DFT results

We ran HSE06+D3(BJ) on neutral Mo on the Nb site (Mo_Nb) (site 2 of 2) in MoNb2S8Ta (Pmm2, no. 25) (supercell size: 24 atoms, reference: pure elements) (remark: doubtful: it includes the strain energy of another functional's geometry) and found that its defect formation energy is 0.8 eV.
When a neutral F vacancy (next to 2 Ca) in Cs4CaF5 (I4/m) (30-atom cell, from the pure elements) is calculated with DFT-PBEsol, the defect formation energy is 6.6 eV.
When the (110) facet of Co2FeNi (P4mm, no. 99) (5.2-Å-thick slab) is calculated with DFT-HSE06, the calculated band gap is 0.0 eV.
When the (11-20) surface of PdNiF2 (R-3m) (4.3 Å film) is calculated with DFT-r2SCAN (remark: doubtful: it includes the strain energy of another functional's geometry), the surface energy σ is 0.7 J m⁻².
We ran DFT (LDA) on P on the S site (P_S) (next to 3 Sn) in Mo2S5Se3Sn2 (Cm, no. 8) (site fraction 1/15) (remark: doubtful) and found that its total spin magnetic moment of the cell is 0.013 μ_B and its largest local spin magnetic moment μ_spin is 0.002 μ_B.
We ran DFT-r2SCAN on Hf on the Sc site (Hf_Sc) (next to 2 As, 3 P and 1 Sb) in As2P3SbSc6 (P-1, no. 2) (site fraction 1/18) and found that its unit cell dimension a is 3.845 Å, its lattice constant b is 7.746 Å, its c lattice constant is 8.643 Å, its ⟨d_NN⟩ (dopant site, 6-fold coordination) is 2.713 Å and its ΔV/V (per-atom volumes) is -0.331 %.
When the (11-20) facet of CuInSc (P6_3/mmc, no. 194) (6.7-Å-thick slab) is calculated with DFT-PBEsol, the surface energy σ is 1.5 J m⁻².
We ran DFT-PBEsol on Ga substituting for Sn in Au5Ag5Sn2 (C2/m) (1 in 6) and found that its substitution energy is 0.0 eV.